crystal & symmetry & system & method & result \\
\hline
W & Im-3m & ordered alloy with Mn on 1 of 16 W sites, neutral W15Mn cell of symmetry Pm-3m, in tension along [100], other stresses relaxed & r2SCAN & lateral strain normal to both the tensile axis and [010] at 1% elongation -0.3 %; lateral strain normal to both the tensile axis and [010] at 2.5% elongation -0.7 %; lateral strain normal to both the tensile axis and [010] at 5% elongation -1.4 %; lateral strain normal to both the tensile axis and [010] at 7.5% elongation -2.1 %; lateral strain normal to both the tensile axis and [010] at 10% elongation -2.8 %; lateral strain normal to both the tensile axis and [010] at 12.5% elongation -3.6 % \\
TiN (titanium(III) nitride) & Fm$\bar{3}$m & ordered alloy with B substituting for 1 of 8 N atoms, neutral Ti8N7B cell of symmetry Fm-3m, in tension along [100], other stresses relaxed & r2SCAN & lateral strain in the [010] direction at 15% elongation -2.2 %; lateral strain in the [010] direction at 17.5% elongation -2.5 %; lateral strain in the [010] direction at 20% elongation -2.8 % \\
Cu (copper) & Fm$\bar{3}$m & ordered alloy with Pb substituting for 1 of 16 Cu atoms, Cu$_{15}$Pb (neutral, Im-3m), loaded in tension along [110] with the transverse and shear stresses relaxed & r2SCAN & lateral strain in the [001] direction at 10% elongation -11.1 % \\